First-principles data

- gas-phase ion-pair formation e⁻ + SeCl(OtBu) → SeCl⁻ + OtBu⁺ (rearranged) + e⁻: B2GP-PLYP-D3(BJ)//ωB97X-D3(BJ) (remark: not checked against measurements) 0 K thermochemical limit for the reaction 5.88 eV